formula, space group, case, theory, average displacement of first-nearest-neighbor atoms away from the defect site [Å], maximum host-atom displacement Δr_max [Å]
Zn2SeTe, P3m1, "V_Te⁰, 36-site supercell", PBE, -0.337, 0.725
AlIn3As3Sb, R3m, "Al_Sb⁰, 32-site supercell", PBEsol, -0.105, 0.191
CZTS (Cu2ZnSnS4), I-4, "V_Sn⁰, 32-site supercell", PBEsol, -0.105, 0.175
HfTi5N6, P2/m, "neutral N vacancy (site 3 of 4), 24-atom cell", r²SCAN, 0.056, 0.086
cotunnite-type CaH2, Pnma, "neutral H vacancy (11-fold site), 48-atom cell", PBE, 0.010, 0.068
Cu3Li, Fmmm, "V_Cu⁰ (site 2 of 2), (110)-oriented, in-plane biaxial strain of -0.5%, supercell size 32 atoms", PBE, -0.008, 0.125
AlInAsSb, R3m, "Al_In⁰, 28-site supercell", PBEsol, -0.134, 0.139
MgZnGe2O6, R3, "neutral O vacancy (4-fold site), 40-atom cell", PBEsol, -0.090, 0.420